Calculated properties

With ωB97M-V/SMD//B3LYP-D4 with 12 explicit outer waters, we obtain for the reaction [CeF5(H2O)2]⁻(aq) ⇌ [CeF5(OH)]²⁻(aq) + H2O + H⁺(aq) (remark: this method missed its lab check; the method's mean absolute error on like measurements is 1.6 log units) a pK_a at 25 °C of 9.1 and a ΔG° of reaction at 25 °C of 51.7 kJ mol⁻¹.